Calculated properties

r2SCAN meta-GGA gives Pt₂CaBaO₆ [Amm2] a calculated energy gap of 1.3 eV.